DFT results

DFT (PBEsol) run on Hf₂S₃Te₃, 2D sheet, at an in-plane biaxial strain of +1% (remark: doubtful) finished: vacuum work function = 4.50 eV
DFT (PBE) run on SbRhS4, Bi substituting for S (next to 3 Rh) in a sheet, 6.25% Bi (remark: doubtful) finished: vacuum work function = 5.46 eV
DFT (PBEsol) run on nickel monosilicide (NiSi), (001) surface slab, t ≈ 11 Å, outermost Ni atoms replaced with Co finished: vacuum work function = 4.55 eV
DFT-LDA run on AgAu₂, (0001) surface slab, approximately 14 Å thick, {111} in cubic notation, with nickel replacing the outermost gold finished: vacuum work function = 4.69 eV